alpha-Al2O3 (space group R-3c), Cl on O's site next to Ge on Al's site, charge +1, spin 1/2, about C1 symmetry, nucleus: O with 3 Al at 1.83 to 1.97 Å and 1 Ge at 2.01 Å, 2.01 Å from the atom with the most spin
functional: HSE06
remark: this charge is never the stable one
¹⁷O isotropic hyperfine coupling constant: -130 MHz
anisotropic ¹⁷O hyperfine coupling constant b (A∥ = a + 2b): -21.9 MHz
¹⁷O quadrupolar coupling constant C_Q: 2.52 MHz
EFG asymmetry parameter η: 0.86
net spin within the atom's Voronoi cell: 0.130 electrons
net s-electron spin within the atom's projector augmented-wave sphere: 0.015 electrons

hexagonal La2O3 (space group P-3m1), Si on La's site, net spin 1 μB at charge 0 and 0 μB at charge -1, in a metastable form at charge 0
functional: HISS
remark: one charge is never the lowest (negative U); the host also self-traps holes; such values missed their lab check
PL band width W(0 K) for hole capture by the -1 state: 0.56 eV

polar o-Hf0.5Zr0.5O2 with 3.12% of the cations replaced by Be and 1.56% of the O sites left vacant as compensation, clamped to the polar phase's (001) plane at +2% biaxial strain, in its own lowest orientation, one quasi-random Zr16Hf15BeO63 cell
functional: PBEsol
remark: not checked against measurements
relative energy with respect to the ferroelectric Pca2_1 film: -14.8 meV per formula unit

F diffusion along the Ir(111)/Ti-terminated TiN(111) coincidence interface, matched at 16:13 surface cells, rotated by 13.9°, TiN strained by 0.8% and 0.8%
functional: PBEsol
remark: the same calculation in r2SCAN missed its lab check; an idealized interface
Q ∥ [-101] (incl. any defect formation): 2.10 eV
Q ∥ [1-21] (incl. any defect formation): 2.10 eV

wurtzite GaN (space group P63mc), Al on Ga's site next to Li on Ga's site, net spin 3 μB at charge +1 and 2 μB at charge 0
functional: HISS
remark: the same atoms are lower as another defect; the spin is unsure; such values missed their lab check
relaxation energy in charge state +1, from the equilibrium geometry of charge state 0: 0.74 eV
HR factor, q = +1, starting at the q = 0 geometry: 18
effective vibrational energy ħΩ of the charge +1 state along the +1/0 configuration coordinate: 36 meV
relaxation energy in charge state 0, from the equilibrium geometry of charge state +1: 0.83 eV
HR factor, q = 0, starting at the q = +1 geometry: 18
effective vibrational energy ħΩ of the charge 0 state along the +1/0 configuration coordinate: 41 meV

gaseous YH(OEt)2, name: diethoxohydridoyttrium
functional: binary-encounter-Bethe (BEB) theory on G0W0 levels//ωB97X-D3(BJ)
remark: not checked against measurements
σ_max (total electron-impact ionization): 20.9 Å²
E(σ_max) for electron-impact ionization: 76 eV

silicon, substitutional Ni (Ni_Si), charge -1, 1 unpaired electron, no free-carrier scattering, 1e20 defects/cm³, 300 K, relaxation-time approximation
functional: r2SCAN + T-matrix and Boltzmann transport
remark: this method missed its lab check on dopants that give free carriers; leaves out scattering by the defect's spin or reorientation; rough, as its electronic state depends on the k-points; sensitive to a small gap between the defect's levels
frequency below which phonons contribute 50% of κ_L: 3.5 THz
phonon mean free path (MFP) at which cumulative κ reaches 50% of the total: 65 nm

monoclinic gallium oxide, Fe-on-Ga substitution paired with a Li interstitial (Fe_Ga–Li_i), charge +1, spin 5/2, on the Ga site with 6 O at a mean 2.00 Å, about C1 symmetry, nucleus: O with 2 Ga at 1.84 Å and 1 Fe at 1.95 Å, 1.95 Å from the atom with the most spin
functional: r2SCAN on HSE06 geometries
remark: in a test radical the isotropic part was over 25% off the all-electron value
¹⁷O isotropic hyperfine coupling constant: -18.2 MHz
anisotropic ¹⁷O hyperfine coupling constant b (A∥ = a + 2b): -1.76 MHz

HZO (space group Pc), C-on-O substitution paired with a Sc-on-Hf substitution (C_O–Sc_Hf), polar orthorhombic phase, Hf and Zr in alternate (001) planes, charge 0, spin 1/2, on the O site with 2 Hf and 1 Zr at a mean 2.11 Å, about C1 symmetry, nucleus: O with 2 Hf at 2.10 to 2.22 Å and 2 Zr at 2.12 to 2.34 Å, 4.64 Å from the atom with the most spin
functional: DD-PBE0 on HSE06 geometries
remark: this charge is never the stable one
¹⁷O isotropic hyperfine coupling constant: -6.30 MHz
anisotropic ¹⁷O hyperfine coupling constant b (A∥ = a + 2b): -1.40 MHz
¹⁷O quadrupolar coupling constant C_Q: -1.31 MHz
net spin within the atom's Voronoi cell: 0.009 electrons

hydroxylated monoclinic HfO2(001) slab carrying 7.6 bridging OH groups per square nanometer, band of the bend of OH bonded to two Hf (the 2nd highest in wavenumber of 4 such; 2 modes per cell) at the reacting site before the step O-H* + (O)2HfCl2* → (O)3HfCl* + HCl (earlier: HfCl4 binds at O-H and loses Cl as HCl, then the grafted group loses Cl as HCl to another O-H; one surface proton had also moved), 1.1 nm² cell
functional: r2SCAN+rVV10
remark: not checked against measurements
per-cell infrared absorption intensity for light polarized normal to the surface: 52 km/mol

a-Ga-Zn-O (cation ratio Ga:Zn = 5:1), Ga atom (bonded to 4 O at 1.81 to 1.86 Å) (the lower in coupling of 2 such), defect-free, quenched sample 4
functional: r2SCAN
remark: such values missed their lab check; a learned potential made the glass
⁷¹Ga quadrupole coupling constant (C_Q): -21.3 MHz
EFG asymmetry parameter η: 0.28

hydroxylated (101) face of α-cristobalite SiO2 with 4.9 OH nm⁻² present as single silanols, band of the Si-O stretch of O bonded to Hf and Si (mixed with the Hf-O stretch of O bonded to Hf and Si; one mode per cell) at the reacting site before the step O-HfCl3* + iPrOH → O-HfCl2(OiPr)* + HCl (earlier: HfCl4 binds at O-H and loses Cl as HCl), 1.6 nm² cell
functional: rev-vdW-DF2
mean internuclear distance r of the bonds taking part in the stretch: 1.631 Å

Cl-terminated Ge(001)-(2×1), reaction SiH2Cl2(g) + Cl* → H* + SiHCl3(g) (exchange with a surface group; the two bonds swap partners) at a surface Ge atom, 2.56 nm² cell
functional: r2SCAN+rVV10
d(H–Ge) at the TS (bond formed): 1.71 Å
d(Si–Cl) at the TS (bond formed): 2.55 Å
transition-state interatomic distance of the H–Si bond broken in the reaction: 1.65 Å
transition-state interatomic distance of the Ge–Cl bond broken in the reaction: 2.75 Å
lower bound on the imaginary frequency of the transition state: 111 1/cm

*SiHF2 → *SiF2 + *H over Ir(100)
functional: harmonic transition-state theory on optB88-vdW//rev-vdW-DF2
remark: the same calculation in rev-vdW-DF2 missed its lab check on barriers; the saddle is mainly another motion than the bond's breaking
log10(k_f/s⁻¹) at 200 °C: 12.0
log10(k_f/s⁻¹) at 300 °C: 12.1
log10(k_f/s⁻¹) at 400 °C: 12.1
log10 of the reverse rate constant in s⁻¹ at 300 °C, per site at unit coverages: 2.0

clean (111) surface of Cu2O, C atom (in C13H17HfO; bonded to H, 2 C and Hf; one of 8 alike) of reacted Hf(MeCp)2Me(OMe) (split into C13H17HfO (on O) and CH3 (on Cu)), coverage 0.81 per nm²
functional: PBEsol ΔSCF on r2SCAN+rVV10 geometries
remark: not checked against measurements; another termination may be more stable; the surface is metastable, as it has a lower form; includes a rearrangement of the slab; other products may be lower
core-level C 1s binding-energy shift (relative to C bonded to H, 2 C and Hf in gaseous Hf(MeCp)2Me(OMe), a mean over 8 such atoms): -0.06 eV

titanium nitride (space group Fm-3m), Sb_i diffusion
functional: RPBE on r2SCAN geometries
remark: not checked against measurements
migration energy for three-dimensional diffusion: 2.42 eV
solution energy at the highest saddle point, relative to bulk Sb: 16.00 eV
true interstitial energy above the ground-state configuration on a host lattice site: 1.71 eV
migration barrier for purely interstitial diffusion, without occupying a host lattice site: 0.99 eV